DFT results

1. hexagonal PtAu$_{3}$ [P$\bar{6}$m2]: r2SCAN meta-GGA lattice constant a 2.834 Å, c lattice constant 9.739 Å
2. rhombohedral Ba$_{2}$CaAu [R3m]: r2SCAN meta-GGA lattice constant a 4.511 Å, c lattice constant 32.62 Å, volumetric mass density 4.435 g cm⁻³, mean NN distance 3.384 Å, shortest nearest-neighbor distance 2.979 Å